Simulation summary

According to PBE, LiMnO2 (R3m) (remark: not the ground state) has a net magnetic moment μ of 1.00 Bohr magnetons per atom.

According to rSCAN, Sr2RuNbO6 (I4/m) (biaxial ε_∥ = -1.5%, (001) plane) has a net magnetic moment μ of 0.10 Bohr magnetons per atom.

According to PBE+U, Li2MnF6 (P-31c) (spins alternating (0001) planes) has a net magnetic moment μ of 0.00 Bohr magnetons per atom.

At the LDA level, Eu4Ag3InAs4 (P-6m2) (at 1.5 GPa) shows a net magnetic moment μ of 2.29 Bohr magnetons per atom.